First-principles data

| formula | space group | system | theory | remark | formation enthalpy [eV] |
|---|---|---|---|---|---|
| CuGaBr4 | I-4 | neutral Br vacancy, 30-atom cell, from the pure elements | HSE | - | 2.66 |
| titanium(III) chloride | C2/c, No. 15 | neutral chlorine monovacancy (V_Cl) (site 1 of 3), titanium-rich, 32 atoms/cell | rMS-RPBEl | doubtful: it includes the strain energy of another functional's geometry | 0.35 |
| Al4 As3 P1 | I-42m, No. 121 | neutral antisite aluminum on the arsenic sublattice (Al_As) (site 2 of 2), 64 atoms per supercell, pure elements as reference | GGA-PBEsol | - | 3.87 |
| Al2BAs3 | Imm2 | neutral B vacancy, 30-atom cell, from the pure elements | r²SCAN | - | 1.95 |
| KMo6S8 | R-3 | neutral H interstitial, 30-atom cell, from the pure elements | MS0 | doubtful: it includes the strain energy of another functional's geometry | 0.01 |
| In1 N2 Sb1 Ti4 | P-6m2, No. 187 | neutral antisite indium on the antimony sublattice (In_Sb), 32 atoms per supercell, pure elements as reference | PET-OMAD-S (machine-learned potential) | - | -0.24 |
| Ga2 Se1 Te1 | - | neutral tellurium monovacancy (V_Te) in a sheet, 32 atoms per supercell, pure elements as reference | vdW-DF3-opt2 | doubtful: it includes the strain energy of another functional's geometry | 2.02 |
| HfMn4Ga | F-43m | neutral Ga-on-Hf antisite, 24-atom cell, from the pure elements | GGA-PBEsol | - | 1.90 |